Calculated properties

Crystal, Case, Functional, Calculated band gap [eV]
Fe4CoSi, "thin (101)-oriented layer, roughly 11 angstroms thick, using the ordered phase's crystallographic axes", DFT (PBEsol), 0.00